Q: What does LDA give for Cu3CaO4 (space group Pm-3n)?
A: The near-Fermi-level density of states (DOS, window half-width ≈ 0.4 eV) is 0.388 states/eV per atom.